DFT (r2SCAN) run on hexagonal Ca3Ag5 (P-62m, no. 189) finished: spectral reflectance R(λ) at 450 nm = 67 %, spectral reflectance R(λ) at 550 nm = 68 %, spectral reflectance R(λ) at 633 nm = 77 %, spectral reflectance R(λ) at 650 nm = 77 %
r²SCAN+U+rVV10 run on orthorhombic Al2CrCl8 (Pca21, no. 29) finished: magnetic moment per atom = 0.36 μB per atom
r²SCAN+U+rVV10 run on KCaCoCl5 (C2/c) finished: nearest-neighbour Co–Cl distance = 2.28 Å, nearest-neighbour Ca–Cl distance = 2.62 Å, nearest-neighbour K–Cl distance = 3.02 Å
DFT (r2SCAN) run on hexagonal Y3NiGa3Ge2 (P-62m, no. 189) finished: 4d orbital population per Y atom (occupied states) = 2.2, occupied Y 4d band centre relative to EF = -2.79 eV, 3d orbital population per Ni atom (occupied states) = 8.8, occupied Ni 3d band centre relative to EF = -2.25 eV, 4s orbital population per Ga atom (occupied states) = 1.1, occupied Ga 4s band centre relative to EF = -6.88 eV